Computed values

With PBEsol, we obtain for interstitial O at the coincidence interface of C54 TiSi2(001) with Si-terminated 3C-SiC(111) (one solute atom per 0.59 nm², matched at 3:7 surface cells, rotated by 10.7°, SiC strained by 1.6% and 1%, with a the shortest axis and c the longest) (remark: not checked against measurements; an idealized interface, with no sites tried inside the SiC) an interstitial segregation energy from bulk TiSi2 at the lowest-energy segregation site (negative if exothermic) of -2.20 eV.

Calculations on F on an interstitial site at the (011) twin boundary in C54-structured TiSi2 (one solute per 1.13 nm² of boundary, lattice parameters ordered a < b < c) with PBEsol (remark: not checked against measurements) yield an interstitial segregation energy from bulk TiSi2 at the lowest-energy segregation site (negative if exothermic) of -1.21 eV.

Calculations on interstitial C at the metastable form of the coincidence interface of C54 TiSi2(001) with N-terminated TiN(111) (solute coverage of one atom per 1.38 nm², surface unit cells matched 7:19, relative rotation 4.2°, -3.1% and -3.6% strain on TiN, a < b < c setting) with RPBE (remark: not checked against measurements; an idealized interface, with no sites tried inside the TiN; the clean interface may be only metastable) yield an interstitial segregation energy from bulk TiSi2 at the lowest-energy segregation site (negative if exothermic) of -2.00 eV.